CaAg4P2 (calcium silver phosphide) [#65], (001)-plane biaxial strain: -0.8% by DFT-HSE06 -> density of states within about 0.2 eV of the Fermi level 0.186 states/eV per atom, energy relative to the unstrained cell 1.011 meV/atom, mean in-plane stress, positive in tension -1.209 GPa
Ba4ZnCdAs4 [Cm] by DFT-PBEsol -> transverse speed of sound in a polycrystal 1.978 km/s, elastic Debye temperature 209.5 K